Calculated properties

r²SCAN gives monazite-type bismuth(III) phosphate (P2_1/c) (at 300 K) a cubic forces at classical thermal displacements percent of harmonic of 13, a four phonon percent of heat carrying phonons scattering of 15 and a tunnelling percent of conductivity of 29. PBEsol + SOC gives Sc4AsTe3 (Cmmm) a phonon energy below which half of the resistivity at 77 K lies of 11 meV.